compound  space group  case  theory  remark  result
Y<sub>2</sub>Cu<sub>2</sub>Ga(010) slab  C2/c, no. 15  8.1 Å film  r²SCAN+SOC  -  average DOS within approximately ±0.2 eV of the Fermi level 0.778 states/eV per atom
Ag<sub>3</sub>Cu  P4/nmm, no. 129  substitutional Cd on the Ag site (Cd<sub>Ag</sub>) (site 3 of 3), 1 in 24  PBEsol  -  substitutional energy -0.25 eV
IrSn<sub>2</sub>  Fm-3m, no. 225  substitutional Pd on the Sn site (Pd<sub>Sn</sub>), 1 in 16  r²SCAN+SOC  -  average DOS within approximately ±0.4 eV of the Fermi level 0.454 states/eV per atom
ordered Cd<sub>0.6</sub>Hg<sub>0.4</sub>S<sub>0.8</sub>Se<sub>0.2</sub>(100) slab  I-4m2, no. 119  6.3 Å film  HSE06  -  γ<sub>surf</sub> 0.34 J/m2
UPtSn  P-62m, no. 189  -  HSE06  doubtful: it includes the strain energy of another functional's geometry  ΔE<sub>f</sub> -1.00 eV per atom
LaRhAl<sub>2</sub>  Cmcm, no. 63  -  PBEsol  without LO-TO splitting  highest optical phonon frequency at Γ 313 cm-1
Zr<sub>5</sub>RuCo<sub>4</sub>(110) slab  P4/mmm, no. 123  6.7 Å film  HSE06  -  theoretical bandgap 0.00 eV
TiSiO<sub>4</sub>  F-43m, no. 216  neutral H interstitial (H<sub>i</sub>), 24-atom cell  r2SCAN  doubtful  largest local magnetic moment (spin contribution) 0.922 Bohr magnetons